{"compound": "monoclinic ZrO2(010) slab contacted on both sides by TiN(001), with a surplus of 5.5 O atoms nm⁻²", "system": "Ti atom (bonded to 5 N at 2.04 to 2.33 Å, 1 O at 2.12 Å and 1 Cl at 2.48 Å; bonded to the added Cl; in the electrode's outer plane) at interstitial Cl (2.3 Å into the monoclinic ZrO2(010) from the electrode's outer plane) in a stack", "method": "r²SCAN", "remark": "one small model of the interface", "titanium net charge from Bader partitioning of the ground-state density [e]": 2.03}